First-principles data

Compound, Symmetry, Case, Method, Remark, Result
diamond (carbon), -, "Mg–Sn defect pair (Mg_{C}–Sn_{C}), charge -1, spin 1/2, about C1 symmetry, nucleus: C with 3 C at 1.49 to 1.53 Å and 1 Mg at 2.00 Å, 2.14 Å from the atom with the most spin", HSE06, -, isotropic ¹³C hyperfine coupling a 175 MHz; axial ¹³C hyperfine coupling b (A∥ = a + 2b) 35.6 MHz; net spin on the atom (in its Voronoi cell) 0.302 electrons; net s spin on the atom (in its PAW sphere) 0.029 electrons; net p spin on the atom (in its PAW sphere) 0.193 electrons
bare Pt(111), -, "reaction Co(C5H5)(CO)* → Co(C5H5)* + CO* (further dissociation; following CoCp(CO)2 → Co(C5H5)(CO)* + CO*; the grafted Co is bonded to three Pt of the surface), 1.07 nm² cell", RPBE//r²SCAN+rVV10, not checked against measurements; its electronic state is in doubt, activation barrier (from the start of the path) 0.32 eV; reverse barrier 0.62 eV
amorphous In-Ga oxide (In:Ga = 2:1), -, "O atom (bonded to 2 In and 1 Ga; 3.30 Å from the defect) at an O vacancy holding one H (charge +1; as H on metal; the missing O was bonded to 2 In and 1 Ga; nearest metals Ga at 1.9 Å, In at 2.1 Å, In at 2.2 Å, In at 3.4 Å and In at 3.6 Å)", HSE06 on r²SCAN geometries, such values missed their lab check; a learned potential made the glass, quadrupole coupling C_Q of ¹⁷O -5.01 MHz
beta-Ga2O3, C2/m, "Mg on Ga's site next to a vacancy of Ga, on the Ga site with 4 O neighbours at a mean 1.84 Å and the Ga site with 6 O neighbours at a mean 2.00 Å, net spin 1 μB at charge +1 and 2 μB at charge 0, in a metastable form at charge +1 and 0", r2SCAN, the same atoms are lower as another defect; may be a broken-symmetry spin state; one charge is never the lowest (negative U); the pair isn't bound at some charges; such energies were too low in their lab check, vertical emission energy if radiative (electron capture at charge +1) 1.87 eV
gas-phase dissociative electron attachment e⁻ + NbF4(OiPr) → NbF4 + OiPr⁻, -, -, r²SCAN-D4//ωB97X-D3(BJ), not checked against measurements, thermochemical threshold energy at 0 K 2.40 eV
H_i in a-In-Y-O (In:Y = 5:1), -, mean over sites, HISS, "a learned potential made the glass; not checked against measurements; leaves out levels buried in the valence band, so may be too shallow; some of its traps are shallow in r2SCAN, and may ionise in a larger cell", "filled Kohn-Sham defect level relative to the conduction band minimum (charge -1, as a hydroxyl beside two trapped electrons) -1.15 eV"
CH3CH2I on Cp-precovered Ru(0001) (1.9 Cp/nm²), -, 1.59 nm² cell, r²SCAN+rVV10//rev-vdW-DF2, the same calculation in rev-vdW-DF2 missed its lab check on clean surfaces; the clean surface's cell may differ in width, change in adsorption energy from the clean surface (positive if weaker) 0.19 eV
bimolecular gas-phase exchange ZnH(C2H5) + SiH4 → ZnH2 + SiH3CH2CH3, -, -, transition-state theory with Eckart tunneling on CCSD(T)//ωB97X-D3(BJ), "not checked against measurements; its basis overbinds saddles with such heavy atoms, so the barrier is probably too low", "log10 of the rate constant in cm³ molecule⁻¹ s⁻¹ (100 °C, high-pressure limit) -31.1; log10 of the rate constant in cm³ molecule⁻¹ s⁻¹ (200 °C, high-pressure limit) -27.3; log10 of the rate constant in cm³ molecule⁻¹ s⁻¹ (300 °C, high-pressure limit) -24.8; log10 of the rate constant in cm³ molecule⁻¹ s⁻¹ (400 °C, high-pressure limit) -23.0"
Ir(CH2CHCH2)(CO)3* + O* → Ir(CH2CHCH)(CO)3* + OH* over Ir(111) at an O precoverage of 7.4 per nm², -, 1.61 nm² cell, rev-vdW-DF2, "the barrier may be far too high, as the path may not begin at the reactant's lowest pose", C-H distance in the transition state (breaking bond) 1.25 Å; H-O distance in the transition state (forming bond) 1.36 Å; magnitude of the transition state's imaginary frequency (rigid slab) 882 cm-1; net Bader charge on the adsorbate in the transition state -0.54 e; zero-point correction to the forward barrier -0.16 eV
amorphous Hf0.5Zr0.5O2 on amorphous SiO2, -, Zr atom (bonded to 6 O at 2.03 to 2.49 Å; 3.9 Å from the defect's centre; 6.0 Å into the amorphous Hf0.5Zr0.5O2 from the interface) at interstitial H (charge +2; spin moment 1 μB; 5.0 Å into the amorphous Hf0.5Zr0.5O2 from the interface) in a stack, HSE06 ΔSCF, atoms' shifts narrowly missed their lab check; one small model of the interface; the mean of any spin-split line, core-level Zr 3d binding-energy shift (relative to the mean line inside the amorphous Hf0.5Zr0.5O2 without the defect) 0.54 eV
alpha-Al2O3, R-3c, "Cd on Al's site, charge +1, spin 1, about C3 symmetry, nucleus: Al with 6 O at 1.82 to 1.96 Å, 1.9 Å from the atom with the most spin, mean of 3 alike", HSE06, -, quadrupole coupling eQVzz/h of ²⁷Al -2.86 MHz; field-gradient asymmetry η 0.35; net spin on the atom (in its Voronoi cell) -0.005 electrons; net s spin on the atom (in its PAW sphere) -0.001 electrons; net p spin on the atom (in its PAW sphere) -0.002 electrons; net d spin on the atom (in its PAW sphere) -0.001 electrons
amorphous In-Zn mixed oxide with a molar In-to-Zn ratio of 1:5, -, "In atom (bonded to 6 O; 2.92 Å from the defect) at interstitial H (charge -1; as a hydroxyl; nearest metals Zn at 2.5 Å, Zn at 2.5 Å, Zn at 2.6 Å, Zn at 2.7 Å and In at 2.9 Å)", r2SCAN, "such values missed their lab check, which had only other elements; a learned potential made the glass; it may ionize in a larger cell; metals trap two of the electrons, and in HSE06 such forms are almost never as stable as charge +1; includes a lasting rearrangement of the glass", quadrupole coupling C_Q of ¹¹⁵In -145 MHz; field-gradient asymmetry η 0.62